Simulation summary

compound, case, theory, remark, "EB(Hf 4f7/2) (adsorbate-free surface E_vac = 0, calibrated to one experimental line) [eV]"
"hydroxylated monoclinic HfO2(-111) surface (2.3 terminal OH/nm², 2.3 bridging OH/nm²)", "surface Hf atom (bonded to 6 O, and to O of the adsorbate; 1.6 Å below the adsorbate-free surface's top heavy atom; one of 2 alike) beside the adsorbed product of the step O-H* + Si(nPr)(OMe)3 → O-Si(nPr)(OMe)2* + MeOH, coverage 0.76 per nm²", PBEsol ΔSCF on r2SCAN+rVV10 geometries, "its lab check passed, but had no case like this; its calibration, in a metal, may not carry over; the product may have lower forms; less sure for a transition metal in a compound", 21.10